Calculated properties

At the r²SCAN shifted to the HSE06 gap level, monoclinic Nd₅As₄O₁₂Cl₃ [#13] shows a refractive index at long wavelengths of 1.98, an electronic permittivity of 3.93, a refractive index at 589 nm of 2.02, a birefringence at long wavelengths of 0.049, a birefringence at 589 nm of 0.052 and a Abbe number of 34.
According to r2SCAN, Y2Pt2Ga [Immm] (remark: metallic, and in good metals electrons carry most of the heat) has a bulk over shear modulus of 3.06, a longitudinal sound speed of 4.14 km/s, a transverse sound speed of 1.97 km/s, a mean sound speed of 2.22 km/s, a Debye temperature of 241 K and a minimum lattice thermal conductivity of 0.60 W/(m K).